Simulation summary

crystal; system; functional; remark; core-level Si 2p3/2 binding energy (from the vacuum level of the adsorbate-free surface, calibrated to one measured line) [eV]; core-level Si 2p3/2 binding-energy shift (relative to the substrate's own line) [eV]
clean (0001) surface of β-Si3N4; "surface Si atom (bonded to 3 N, and to I of the adsorbate; 0.4 Å below the adsorbate-free surface's top heavy atom; one of 2 alike) beside intact adsorbed SiH2I2, coverage 0.67 per nm²"; PBEsol ΔSCF on r²SCAN+rVV10 geometries; "its lab check passed, but had no case like this; the surface is metastable, as it has a lower form; at best metastable, as a reacted form is lower"; 106.81; 0.09
amorphous SiO2 with surface densities of 2.1 OSi(CH3)3 and 2.1 OH per nm²; "surface Si atom (bonded to O and 2 C, and to O of the adsorbate; 1.7 Å below the adsorbate-free surface's top heavy atom) beside reacted acetylacetone (enol) (turned into C6H11O2 (with CH3 from the slab, on Si)), coverage 0.69 per nm²"; HSE06 ΔSCF on r²SCAN+rVV10 geometries; "its lab check passed, but had no case like this; one small patch, and a learned potential made the glass; the surface is metastable, as it has a lower form; other products may be lower"; 106.26; -2.16